Si4O5N2 on a Si(001) substrate, Si dangling bond (backed by three Si, a centre of the Pb family) near the interface, 0.9 Å into the Si from interface 1, total charge +1, reaction: Si-H → bare Si + H in a nearby bond by hybrid DFT (HSE06) (remark: one path at one site in one model; this method missed its lab check) -> energy of the transition state relative to the neutral passivated site alone and a hole at the valence edge of Si 2.10 eV